low-density non-crystalline InGaZnO$_4$ (mass density 5.24 g/cm³), O atom (bonded to 1 In and 1 Ga; to 2 In and 1 Ga without the defect; 1.59 Å from the defect) at interstitial H (charge -1; as a hydroxyl; nearest metals Zn at 2.4 Å, Zn at 2.4 Å, Ga at 2.6 Å, In at 2.9 Å and In at 3.5 Å) | r2SCAN (remark: not checked against measurements; a learned potential made the glass; it may ionize in a larger cell; metals trap two of the electrons, and in HSE06 such forms are almost never as stable as charge +1; without the cell's charged background, about 0.2 eV higher per unit of positive charge; with the core hole its sign may differ) | initial-state O 1s core-level binding energy shift relative to the O average in the defect-free film: -0.94 eV | initial-state chemical shift of the O 1s XPS binding energy from the same atom's defect-free value: -0.81 eV